Computed values

compound, symmetry, method, bulk modulus [GPa]
ordered HfTe₀.₂₅Se₀.₇₅, C2, GGA-PBEsol, 132